Simulation summary

Task: estimate the r²SCAN+rVV10 result for Fm-3m Co2FeAl(110) on P213 RhSi(110), fit 3.
Answer: work of separation 3.67 J/m², shortest distance across 2.14 Å and contact potential -0.234 eV

Q: What does r²SCAN+rVV10 give for trirutile MgSb2O6(001) with a hexagonal TiB2(10-12) overlayer (remark: this method failed a lab check: work of separation)?
A: The work of separation is 4.64 J/m².

Q: What does r²SCAN+rVV10 give for Fm-3m NdSb(100) on C2/m CuAl(001)?
A: The work of separation is 1.63 J/m², the shortest distance across is 2.57 Å and the contact potential is -0.516 eV.

Q: What does r²SCAN+rVV10 give for orthorhombic NiSi(011) with a tetragonal Mo2B(211) overlayer?
A: The work of separation is 3.90 J/m², the shortest distance across is 2.08 Å and the contact potential is 0.0162 eV.